According to B2GP-PLYP-D3(BJ)//ωB97X-D3(BJ), the gas-phase dissociative ionization e⁻ + Bi(vinyl)2 → Bi(vinyl)⁺ + C2H3 + 2 e⁻ (remark: not checked against measurements) has a 0 K thermochemical limit for the reaction of 9.58 eV.
According to B2GP-PLYP-D3(BJ)//ωB97X-D3(BJ), the reaction Mo(C6H6)2(g) + e⁻ → Mo(C6H6)(g) + C6H6⁺(g) + 2e⁻ (remark: not checked against measurements) has a 0 K thermochemical limit for the reaction of 12.93 eV.
According to CCSD(T)//ωB97X-D3(BJ), the gas-phase dissociative electron attachment e⁻ + SiHCl3 → SiHCl2 + Cl⁻ (remark: not checked against measurements) has a 0 K thermochemical limit for the reaction of 1.21 eV.
According to PBE0-D3(BJ)//ωB97X-D3(BJ), the gas-phase EI fragmentation YCl2 + e⁻ → [YCl]⁺ + Cl + 2e⁻ (remark: not checked against measurements) has a 0 K thermochemical limit for the reaction of 11.47 eV.
At the ωB97M-V//ωB97X-D3(BJ) level, the gas-phase dissociative ionization e⁻ + Nb(NtBu)H → Nb(NtBu)⁺ + H + 2 e⁻ (remark: not checked against measurements) shows a 0 K thermochemical limit for the reaction of 9.15 eV.
According to r²SCAN-D4//ωB97X-D3(BJ), the gas-phase dissociative ionization e⁻ + CH2=CMeCOOMe → CH3OCO + CH3CCH2⁺ + 2 e⁻ (parent molecule: methyl methacrylate) has a 0 K thermochemical limit for the reaction of 11.58 eV.
According to PBE0-D3(BJ)//ωB97X-D3(BJ), the dissociative attachment process e + TiCl3(O2CH) → Cl⁻ + TiCl2(O2CH) in the gas phase (remark: not checked against measurements) has a 0 K thermochemical limit for the reaction of -0.32 eV.
According to B2GP-PLYP-D3(BJ)//ωB97X-D3(BJ), the gas-phase dissociative electron attachment e⁻ + IrMeF → IrMe + F⁻ (remark: not checked against measurements; a ground state's spin is unsure) has a 0 K thermochemical limit for the reaction of 0.64 eV.
At the ωB97M-V//ωB97X-D3(BJ) level, the gas-phase EI fragmentation MoCl(OH) + e⁻ → [Mo(OH)]⁺ + Cl + 2e⁻ (remark: not checked against measurements) shows a 0 K thermochemical limit for the reaction of 11.66 eV.
At the r²SCAN-D4//ωB97X-D3(BJ) level, the gas-phase ion-pair formation e⁻ + C3H8 → iPr⁺ + H⁻ + e⁻ (parent molecule: propane) (remark: not checked against measurements) shows a 0 K thermochemical limit for the reaction of 10.63 eV.
According to B2GP-PLYP-D3(BJ)//ωB97X-D3(BJ), the gas-phase ion-pair formation e⁻ + Ti(CF3)(OMe)3 → Ti(OMe)3⁺ + CF3⁻ + e⁻ (remark: not checked against measurements) has a 0 K thermochemical limit for the reaction of 7.47 eV.
At the r²SCAN-D4//ωB97X-D3(BJ) level, the gas-phase dissociative ionization e⁻ + SiMe2(NHtBu) → SiMe2 + NHtBu⁺ (rearranged) + 2 e⁻ (remark: not checked against measurements) shows a 0 K thermochemical limit for the reaction of 8.32 eV.
At the PBE0-D3(BJ)//ωB97X-D3(BJ) level, the dissociative (e,2e) reaction of gas-phase GaO yielding Ga⁺ and atomic O (remark: not checked against measurements) shows a 0 K thermochemical limit for the reaction of 10.07 eV.
At the B2GP-PLYP-D3(BJ)//ωB97X-D3(BJ) level, the gas-phase ion-pair formation e⁻ + InBr3(OMe2) → InBr3⁻ + Me2O⁺ + e⁻ (remark: not checked against measurements) shows a 0 K thermochemical limit for the reaction of 8.41 eV.
According to B2GP-PLYP-D3(BJ)//ωB97X-D3(BJ), the dissociative attachment process e + TaH3 → H⁻ + TaH2 in the gas phase (remark: not checked against measurements; a ground state's spin is unsure) has a 0 K thermochemical limit for the reaction of 2.65 eV.
At the ωB97M-V//ωB97X-D3(BJ) level, the gas-phase ion-pair formation e⁻ + AlI2 → AlI⁺ + I⁻ + e⁻ (remark: not checked against measurements) shows a 0 K thermochemical limit for the reaction of 7.29 eV.